Within PBEsol, tetragonal Mg₂SrSi₂ in I4/mmm is found to have an energy of formation of -0.36 eV per atom.
trigonal tin carbide in P3m1 (biaxial ε∥ = +0.8%, (0001) plane) was studied in r2SCAN+D3(BJ)-ATM (remark: doubtful), where its mean electronic relative permittivity equals 9.555 and its long-wavelength refractive index (mean over directions) equals 3.091.
Within MACE-MPA-0 (machine-learned potential), rhombohedral Zn₃AuCa₂ in R3̄m (remark: without LO-TO splitting) is found to have a top optical phonon of 172 cm⁻¹.
Within HSE06, monoclinic AuLaSO₂ in P2₁ ((001) in-plane biaxial strain of -3.6%, no out-of-plane cell relaxation) is found to have a lowest optical phonon at the zone centre (negative if imaginary) of 43.42 cm⁻¹.